First-principles data

compound, system, method, remark, result
Ir at an W site in a-W50Si20N30, mean over sites, RPBE on r2SCAN geometries, not checked against measurements; a learned potential made the glass; the glass settled further at some sites; other atoms move most in some hops; sites were chosen for an easy hop of the host's atom, "energy barrier for hopping into an adjacent W vacancy 0.74 eV; difference in vacancy-mediated diffusion activation energy from W self-diffusion, taken as barrier difference less vacancy binding energy -0.91 eV"
Sn at an W site in a-W2C, mean over sites, PBEsol on r2SCAN geometries, not checked against measurements; a learned potential made the glass; only 1 site gave a value; sites were chosen for an easy hop of the host's atom, "energy barrier for hopping into an adjacent W vacancy 0.61 eV; difference in vacancy-mediated diffusion activation energy from W self-diffusion, taken as barrier difference less vacancy binding energy 0.17 eV"
Be at an W site in a-WN, mean over sites, RPBE on r2SCAN geometries, not checked against measurements; a learned potential made the glass; only 1 site gave a value; sites were chosen for an easy hop of the host's atom, energy barrier for hopping into an adjacent W vacancy 0.41 eV
Mg at an W site in a-W2C, mean over sites, RPBE on r2SCAN geometries, not checked against measurements; a learned potential made the glass; only 1 site gave a value; sites were chosen for an easy hop of the host's atom, "energy barrier for hopping into an adjacent W vacancy 0.43 eV; difference in vacancy-mediated diffusion activation energy from W self-diffusion, taken as barrier difference less vacancy binding energy -0.04 eV"